Crystal	Symmetry	Functional	Result
La2Rh3Cu7	P2/m	r²SCAN	worst-axis ρ0λ 32.1 ×10⁻¹⁶ Ω m²
orthorhombic TlAg₆O₈(NO₃)	Fmm2, no. 42	r²SCAN	worst-axis ρ0λ 33.9 ×10⁻¹⁶ Ω m²
tetragonal NbVPt₆	P4/mmm, no. 123	r²SCAN	worst-axis ρ0λ 25.2 ×10⁻¹⁶ Ω m²; transport spin polarization 35 %
CaZnAs2	P4/nmm	r²SCAN	worst-axis ρ0λ 247 ×10⁻¹⁶ Ω m²
Sc3HfIr4	I4/mmm	r²SCAN	worst-axis ρ0λ 44.5 ×10⁻¹⁶ Ω m²
Rh4Al	I4/m	r²SCAN	worst-axis ρ0λ 10.6 ×10⁻¹⁶ Ω m²
tetragonal Pd₄Cu₅Au	P4/mmm, no. 123	r²SCAN	worst-axis ρ0λ 13.8 ×10⁻¹⁶ Ω m²
Sm-type Y	R-3m	r²SCAN	worst-axis ρ0λ 77.9 ×10⁻¹⁶ Ω m²